Simulation summary

1. Ag2 Bi2 Se1 Te3 in C2/m, no. 12: HISS computed smallest direct gap 0.719 eV, hole mass (harmonic mean over directions) 0.218 m_e
2. Cd4 S6 Se1 Zn3 in R3m, no. 160, +1% biaxial strain in the (0001) plane: DFT-HSE06 computed smallest direct gap 1.741 eV, energy relative to the unstrained cell 1.585 meV/atom, mean in-plane stress, positive in tension 1.069 GPa
3. cadmoselite (CdSe), +1.5% uniaxial strain along [11-20], other dimensions held: TPSSh computed smallest direct gap 1.356 eV [lab value: unstrained CdSe (P63mc): band gap = 1.7 eV (300 K)]
4. Ge1 S2 in P41212, no. 92: DFT-HSE06 computed smallest direct gap 3.364 eV
5. Br2 F4 Ge1 Rb2 in I4/mmm, no. 139, +0.75% biaxial strain in the (100) plane: PBEsol+D3(BJ) computed smallest direct gap 3.924 eV
6. Be1 Cd2 S1 Te2 in Cm, no. 8: B3LYP computed smallest direct gap 2.225 eV
7. Na2 Pb1 S3 Se1 Zn1 in Cm, no. 8: DFT-HSE06 computed smallest direct gap 1.278 eV
8. Al2 As3 B2 P1 in Cm, no. 8: DFT-PBEsol computed smallest direct gap 0.392 eV